With r2SCAN with semicore states, we obtain for an O atom (bonded to 3 In and 1 Zn at 1.91 to 2.31 Å) in a-InZnO (In:Zn = 2:1) (sample 2, generated by quenching, no defect introduced) (remark: such values missed their lab check; a learned potential made the glass) a ¹⁷O QCC (C_Q) of -1.59 MHz.